MgPd5 (No. 65), under 3 GPa by DFT-PBEsol (remark: without LO-TO splitting) → highest phonon wavenumber at q = 0 (without LO–TO splitting) 281 cm-1
Au2In3Sn (No. 160) by PET-OMAD-S (machine-learned potential) → atomic volume 23.6 Å^3/atom
GaAlBP3 (No. 44) by PET-MAD-S 1.6 (machine-learned potential) → ΘD (elastic) 588.9 K
Ag2In5Al (No. 139) by MACE-MPA-0 (machine-learned potential) → atomic volume 23.4 Å^3/atom
CaMg2Se3 (Immm), on the lattice of CaMg2S3 by DFT-HSE06 → calculated band gap 3.25 eV
ZrMn2B4 (Imm2) by DFT-r2SCAN → magnetization M 0.68 μB/atom
Sr2CaSbBrCl2 (No. 123) by DFT-r2SCAN → orientationally averaged effective hole mass (harmonic average) 0.375 m_e, highest Γ-point phonon frequency of the simulation cell 241.7 cm-1
BaAgAl2 (No. 166) by MS2 → N(E) within ~0.2 eV of EF 0.779 states/eV per atom, average vF 4.249 10⁵ m/s